DFT results

Within HSE06@PBE, SiH (P-3m1) is found to have a calculated smallest direct gap of 2.900 eV.